{"formula": "(111) surface of germanium with one Cl atop every top-layer Ge atom", "case": "etch step (*Ge)2GeCl2 → the surface without it + GeCl2(g) (GeCl2 leaving; once the site has reacted with 1 HCl), in-plane supercell area: 1.25 nm2", "xc": "r2SCAN+rVV10", "remark": "this method missed its lab check on desorption; includes the strain of a crowded layer", "reaction energy (to the separated products) [eV]": 1.30, "desorption energy of the gaseous product [eV]": 0.52}